DFT results

We ran r2SCAN on an In atom (bonded to 5 O; 3.83 Å from the defect) at an O vacancy (charge 0; the missing O was bonded to 3 In and 1 Zn; nearest metals Zn at 1.6 Å, In at 2.0 Å, In at 2.2 Å, In at 2.4 Å and In at 3.6 Å) in amorphous indium gallium zinc oxide with an atomic ratio of In:Ga:Zn = 5:1:3 (remark: not checked against measurements; a learned potential made the glass; it may ionize in a larger cell; with the core hole its sign may differ) and found that its In 1s XPS binding energy shift (initial-state approximation) referenced to the mean of all In sites in the defect-free film is 0.01 eV and its In 1s binding energy shift in the initial-state approximation, relative to the same atom without the defect is -0.05 eV.
We ran r2SCAN on an In atom (bonded to 6 O; to 5 O without the defect; 1.72 Å from the defect) at an O vacancy (charge +2; the missing O was bonded to 3 In and 1 Ga; nearest metals In at 1.7 Å, Ga at 2.5 Å, In at 2.5 Å, In at 2.6 Å and Zn at 3.0 Å) in InGaZnO4 in a low-density amorphous state at 5.53 g/cm³ (remark: not checked against measurements; a learned potential made the glass; includes a lasting rearrangement of the glass; without the cell's charged background, about 0.2 eV higher per unit of positive charge; with the core hole its sign may differ) and found that its In 1s XPS binding energy shift (initial-state approximation) referenced to the mean of all In sites in the defect-free film is -0.32 eV and its In 1s binding energy shift in the initial-state approximation, relative to the same atom without the defect is -0.07 eV.
When an In atom (bonded to 5 O; to 6 O without the defect; 2.44 Å from the defect) at an O vacancy (charge +2; the missing O was bonded to 2 In and 1 Zn; nearest metals Zn at 2.0 Å, In at 2.4 Å, In at 2.6 Å, In at 3.1 Å and Zn at 3.1 Å) in amorphous indium gallium zinc oxide with an atomic ratio of In:Ga:Zn = 4:2:3 is calculated with r2SCAN (remark: not checked against measurements; a learned potential made the glass; without the cell's charged background, about 0.2 eV higher per unit of positive charge; with the core hole its sign may differ), the In 1s XPS binding energy shift (initial-state approximation) referenced to the mean of all In sites in the defect-free film is 0.31 eV and the In 1s binding energy shift in the initial-state approximation, relative to the same atom without the defect is 0.24 eV.
When an In atom (bonded to 4 O; 3.56 Å from the defect) at interstitial H (charge +1; as a hydroxyl; nearest metals Zn at 2.3 Å, In at 2.5 Å, Zn at 2.6 Å, In at 2.7 Å and Zn at 3.2 Å) in amorphous indium gallium zinc oxide with an atomic ratio of In:Ga:Zn = 1:1:2 is calculated with r2SCAN (remark: not checked against measurements; a learned potential made the glass; without the cell's charged background, about 0.2 eV higher per unit of positive charge; with the core hole its sign may differ), the In 1s XPS binding energy shift (initial-state approximation) referenced to the mean of all In sites in the defect-free film is 0.34 eV and the In 1s binding energy shift in the initial-state approximation, relative to the same atom without the defect is 0.09 eV.
When an In atom (bonded to 5 O and 1 H; to 6 O without the defect; 1.94 Å from the defect) at an O vacancy holding one H (charge -1; as H on metal; the missing O was bonded to 1 In and 2 Ga; nearest metals Ga at 1.8 Å, In at 2.0 Å, Ga at 2.7 Å, Ga at 3.0 Å and Ga at 3.5 Å) in amorphous indium gallium oxide with an atomic In:Ga ratio of 3:1 is calculated with r2SCAN (remark: not checked against measurements; a learned potential made the glass; it may ionize in a larger cell; metals trap two of the electrons, and in HSE06 such forms are almost never as stable as charge +1; without the cell's charged background, about 0.2 eV higher per unit of positive charge; with the core hole its sign may differ), the In 1s XPS binding energy shift (initial-state approximation) referenced to the mean of all In sites in the defect-free film is 0.19 eV and the In 1s binding energy shift in the initial-state approximation, relative to the same atom without the defect is -0.01 eV.
We ran r2SCAN on an In atom (bonded to 6 O; 3.79 Å from the defect) at an O vacancy holding one H (charge +1; as H on metal; the missing O was bonded to 1 In, 1 Ga and 2 Zn; nearest metals Zn at 2.0 Å, Zn at 2.0 Å, In at 2.5 Å, Ga at 2.9 Å and Ga at 3.2 Å) in amorphous indium gallium zinc oxide with an atomic ratio of In:Ga:Zn = 3:1:2 (remark: not checked against measurements; a learned potential made the glass; without the cell's charged background, about 0.2 eV higher per unit of positive charge; with the core hole its sign may differ) and found that its In 1s XPS binding energy shift (initial-state approximation) referenced to the mean of all In sites in the defect-free film is -0.18 eV and its In 1s binding energy shift in the initial-state approximation, relative to the same atom without the defect is -0.03 eV.
We ran r2SCAN on an In atom (bonded to 6 O; 2.74 Å from the defect) at interstitial H (charge -1; as a hydroxyl; nearest metals In at 2.6 Å, Zn at 2.7 Å, In at 2.7 Å, In at 2.7 Å and In at 2.8 Å) in amorphous indium gallium zinc oxide with an atomic ratio of In:Ga:Zn = 2:1:2 (remark: not checked against measurements; a learned potential made the glass; it may ionize in a larger cell; metals trap two of the electrons, and in HSE06 such forms are almost never as stable as charge +1; includes a lasting rearrangement of the glass; without the cell's charged background, about 0.2 eV higher per unit of positive charge; with the core hole its sign may differ) and found that its In 1s XPS binding energy shift (initial-state approximation) referenced to the mean of all In sites in the defect-free film is -0.17 eV and its In 1s binding energy shift in the initial-state approximation, relative to the same atom without the defect is 0.28 eV.
When an In atom (with a share of the trapped electrons; neighbours O at 2.10, 2.19, 2.20 and 2.24 Å; nearest metal In at 2.99 Å; 2.86 Å from the defect) at interstitial H (charge -1; as a hydroxyl; nearest metals Ga at 2.3 Å, Zn at 2.5 Å, In at 2.7 Å, In at 2.8 Å and Zn at 2.8 Å) in amorphous indium gallium zinc oxide with an atomic ratio of In:Ga:Zn = 2:1:1 is calculated with r2SCAN (remark: not checked against measurements; a learned potential made the glass; it may ionize in a larger cell; metals trap two of the electrons, and in HSE06 such forms are almost never as stable as charge +1; includes a lasting rearrangement of the glass; without the cell's charged background, about 0.2 eV higher per unit of positive charge; with the core hole its sign may differ), the In 1s XPS binding energy shift (initial-state approximation) referenced to the mean of all In sites in the defect-free film is 0.27 eV and the In 1s binding energy shift in the initial-state approximation, relative to the same atom without the defect is -0.16 eV.
When an In atom (bonded to 6 O; 2.75 Å from the defect) at an O vacancy holding one H (charge +1; as H on metal; the missing O was bonded to 3 In and 1 Ga; nearest metals Ga at 1.9 Å, In at 2.2 Å, In at 2.5 Å, In at 2.8 Å and In at 3.2 Å) in amorphous indium gallium oxide with an atomic In:Ga ratio of 1:1 is calculated with r2SCAN (remark: not checked against measurements; a learned potential made the glass; without the cell's charged background, about 0.2 eV higher per unit of positive charge; with the core hole its sign may differ), the In 1s XPS binding energy shift (initial-state approximation) referenced to the mean of all In sites in the defect-free film is -0.14 eV and the In 1s binding energy shift in the initial-state approximation, relative to the same atom without the defect is 0.07 eV.
When an In atom (bonded to 5 O; 3.75 Å from the defect) at interstitial H (charge +1; as a hydroxyl; nearest metals Zn at 2.3 Å, Zn at 2.5 Å, In at 2.7 Å, Zn at 2.7 Å and In at 2.9 Å) in amorphous indium zinc oxide with an atomic In:Zn ratio of 1:1 is calculated with r2SCAN (remark: not checked against measurements; a learned potential made the glass; includes a lasting rearrangement of the glass; without the cell's charged background, about 0.2 eV higher per unit of positive charge; with the core hole its sign may differ), the In 1s XPS binding energy shift (initial-state approximation) referenced to the mean of all In sites in the defect-free film is 0.49 eV and the In 1s binding energy shift in the initial-state approximation, relative to the same atom without the defect is 0.02 eV.
We ran r2SCAN on an In atom (with a share of the trapped electrons; neighbours O at 2.19, 2.24, 2.27, 2.29 and 2.40 Å; nearest metal In at 2.99 Å; 2.01 Å from the defect) at an O vacancy (charge 0; the missing O was bonded to 4 In; nearest metals In at 1.8 Å, In at 2.0 Å, In at 2.8 Å, In at 2.8 Å and In at 3.7 Å) in amorphous In-Zn oxide (In:Zn = 5:1) (remark: not checked against measurements; a learned potential made the glass; the structure isn't a minimum in HSE06; it may ionize in a larger cell; includes a lasting rearrangement of the glass; with the core hole its sign may differ) and found that its In 1s XPS binding energy shift (initial-state approximation) referenced to the mean of all In sites in the defect-free film is 0.10 eV and its In 1s binding energy shift in the initial-state approximation, relative to the same atom without the defect is 0.28 eV.
We ran r2SCAN on an In atom (with a share of the trapped electrons; neighbours O at 2.22, 2.26, 2.30, 2.34 and 2.35 Å; nearest metal Zn at 2.60 Å; 2.82 Å from the defect) at interstitial H (charge -1; as a hydroxyl; nearest metals Zn at 2.5 Å, In at 2.8 Å, In at 2.8 Å, Ga at 3.0 Å and Ga at 3.1 Å) in amorphous indium gallium zinc oxide with an atomic ratio of In:Ga:Zn = 4:1:1 (remark: not checked against measurements; a learned potential made the glass; it may ionize in a larger cell; metals trap two of the electrons, and in HSE06 such forms are almost never as stable as charge +1; without the cell's charged background, about 0.2 eV higher per unit of positive charge; with the core hole its sign may differ) and found that its In 1s XPS binding energy shift (initial-state approximation) referenced to the mean of all In sites in the defect-free film is 0.14 eV and its In 1s binding energy shift in the initial-state approximation, relative to the same atom without the defect is -0.04 eV.
We ran r2SCAN on an In atom (bonded to 5 O; 3.40 Å from the defect) at interstitial H (charge -1; as H on metal; nearest metals In at 1.8 Å, Ga at 1.9 Å, Zn at 3.3 Å, In at 3.4 Å and In at 3.4 Å) in amorphous indium gallium zinc oxide with an atomic ratio of In:Ga:Zn = 2:2:1 (remark: not checked against measurements; a learned potential made the glass; usually not the lowest form at this charge; includes a lasting rearrangement of the glass; without the cell's charged background, about 0.2 eV higher per unit of positive charge; with the core hole its sign may differ) and found that its In 1s XPS binding energy shift (initial-state approximation) referenced to the mean of all In sites in the defect-free film is 0.13 eV and its In 1s binding energy shift in the initial-state approximation, relative to the same atom without the defect is -0.01 eV.
When an In atom (with a share of the trapped electrons; neighbours O at 2.21, 2.28 and 2.37 Å; nearest metal Zn at 3.04 Å; 4.13 Å from the defect) at interstitial H (charge -1; as a hydroxyl; nearest metals Ga at 2.4 Å, Zn at 2.6 Å, In at 3.0 Å, Ga at 3.1 Å and Zn at 3.3 Å) in amorphous indium gallium zinc oxide with an atomic ratio of In:Ga:Zn = 1:3:2 is calculated with r2SCAN (remark: not checked against measurements; a learned potential made the glass; metals trap two of the electrons, and in HSE06 such forms are almost never as stable as charge +1; includes a lasting rearrangement of the glass; without the cell's charged background, about 0.2 eV higher per unit of positive charge; with the core hole its sign may differ), the In 1s XPS binding energy shift (initial-state approximation) referenced to the mean of all In sites in the defect-free film is 0.29 eV and the In 1s binding energy shift in the initial-state approximation, relative to the same atom without the defect is 0.52 eV.
We ran r2SCAN on an In atom (bonded to 6 O; 3.69 Å from the defect) at an O vacancy holding one H (charge +1; as H on metal; the missing O was bonded to 2 In and 2 Zn; nearest metals Zn at 1.8 Å, Zn at 2.3 Å, In at 2.5 Å, In at 2.6 Å and Zn at 2.8 Å) in amorphous indium zinc oxide with an atomic In:Zn ratio of 1:3 (remark: not checked against measurements; a learned potential made the glass; without the cell's charged background, about 0.2 eV higher per unit of positive charge; with the core hole its sign may differ) and found that its In 1s XPS binding energy shift (initial-state approximation) referenced to the mean of all In sites in the defect-free film is 0.04 eV and its In 1s binding energy shift in the initial-state approximation, relative to the same atom without the defect is -0.05 eV.
We ran r2SCAN on an In atom (bonded to 5 O; to 4 O without the defect; 2.76 Å from the defect) at interstitial H (charge -1; as a hydroxyl; nearest metals Ga at 2.4 Å, In at 2.8 Å, In at 2.9 Å, In at 3.1 Å and Ga at 3.1 Å) in amorphous indium gallium zinc oxide with an atomic ratio of In:Ga:Zn = 3:2:1 (remark: not checked against measurements; a learned potential made the glass; metals trap two of the electrons, and in HSE06 such forms are almost never as stable as charge +1; includes a lasting rearrangement of the glass; without the cell's charged background, about 0.2 eV higher per unit of positive charge; with the core hole its sign may differ) and found that its In 1s XPS binding energy shift (initial-state approximation) referenced to the mean of all In sites in the defect-free film is -0.32 eV and its In 1s binding energy shift in the initial-state approximation, relative to the same atom without the defect is -0.41 eV.
When an In atom (bonded to 5 O; 3.93 Å from the defect) at interstitial H (charge -1; as a hydroxyl; nearest metals Zn at 2.5 Å, In at 2.6 Å, In at 2.6 Å, In at 3.0 Å and In at 3.3 Å) in amorphous indium gallium zinc oxide with an atomic ratio of In:Ga:Zn = 10:1:1 is calculated with r2SCAN (remark: not checked against measurements; a learned potential made the glass; it may ionize in a larger cell; metals trap two of the electrons, and in HSE06 such forms are almost never as stable as charge +1; without the cell's charged background, about 0.2 eV higher per unit of positive charge; with the core hole its sign may differ), the In 1s XPS binding energy shift (initial-state approximation) referenced to the mean of all In sites in the defect-free film is -0.35 eV and the In 1s binding energy shift in the initial-state approximation, relative to the same atom without the defect is -0.13 eV.
When an In atom (neighbours O at 2.11, 2.15, 2.17, 2.21 and 2.25 Å; H at 1.93 Å; nearest metal In at 3.23 Å; 1.93 Å from the defect) at an O vacancy holding two H (charge +2; as one H on metal and a hydroxyl; the missing O was bonded to 4 In; nearest metals In at 1.9 Å, In at 2.2 Å, In at 2.3 Å, In at 2.5 Å and In at 3.7 Å) in In2O3 (amorphous) is calculated with r2SCAN (remark: not checked against measurements; a learned potential made the glass; without the cell's charged background, about 0.2 eV higher per unit of positive charge; with the core hole its sign may differ), the In 1s XPS binding energy shift (initial-state approximation) referenced to the mean of all In sites in the defect-free film is 0.20 eV and the In 1s binding energy shift in the initial-state approximation, relative to the same atom without the defect is 0.40 eV.
When an In atom (with a share of the trapped electrons; neighbours O at 2.08, 2.15, 2.24, 2.41 and 2.48 Å; nearest metal Ga at 2.58 Å; 1.77 Å from the defect) at an O vacancy holding one H (charge -1; as H on metal; the missing O was bonded to 1 In and 3 Zn; nearest metals Ga at 1.5 Å, In at 1.8 Å, Zn at 2.5 Å, Zn at 2.6 Å and Zn at 3.3 Å) in amorphous indium gallium zinc oxide with an atomic ratio of In:Ga:Zn = 1:1:4 is calculated with r2SCAN (remark: not checked against measurements; a learned potential made the glass; metals trap two of the electrons, and in HSE06 such forms are almost never as stable as charge +1; without the cell's charged background, about 0.2 eV higher per unit of positive charge; with the core hole its sign may differ), the In 1s XPS binding energy shift (initial-state approximation) referenced to the mean of all In sites in the defect-free film is -0.22 eV and the In 1s binding energy shift in the initial-state approximation, relative to the same atom without the defect is -0.03 eV.
When an In atom (bonded to 5 O; to 6 O without the defect; 3.75 Å from the defect) at an O vacancy holding two H (charge 0; as two H on metals; the missing O was bonded to 3 In and 1 Ga; nearest metals Ga at 1.8 Å, In at 2.3 Å, In at 2.7 Å, In at 2.7 Å and In at 3.4 Å) in amorphous indium gallium zinc oxide with an atomic ratio of In:Ga:Zn = 3:1:1 is calculated with r2SCAN (remark: not checked against measurements; a learned potential made the glass; with the core hole its sign may differ), the In 1s XPS binding energy shift (initial-state approximation) referenced to the mean of all In sites in the defect-free film is -0.05 eV and the In 1s binding energy shift in the initial-state approximation, relative to the same atom without the defect is -0.27 eV.